DFT results

Y₆SbAs₃Se₂ in C2 was studied in DFT (PBEsol), where its N(E) within ~0.4 eV of E_F equals 0.289 states/eV per atom, its G_VRH equals 51.66 GPa, its aggregate Young's modulus Y (VRH) equals 127.6 GPa, its highest Gamma-point phonon wavenumber of the calculated cell equals 222.6 cm-1, its energy relative to the composition-weighted average of Y₃Sb₂Se and Y₃As₂Se in their Immm forms equals 10.12 meV/atom and its Poisson's ratio (Voigt–Reuss–Hill average) equals 0.235. RuNi₃Ge₂ in P4mm was studied in r2SCAN meta-GGA, where its calculated density equals 9.346 g cm⁻³, its mean NN distance equals 2.362 Å, its cell parameter a equals 3.497 Å, its cell length c equals 6.139 Å and its mean bond length between the Ru site and its 13 nearest neighbours equals 2.772 Å.